Calculated properties

formula, case, functional, remark, reaction enthalpy at 298 K [kJ/mol]
the gas-phase reaction Ir(MeCp)(chd) → Ir(chd) + MeCp, "chd: 1,3-cyclohexadiene", r²SCAN+rVV10//PBE0-D3(BJ), not checked against measurements, 492.0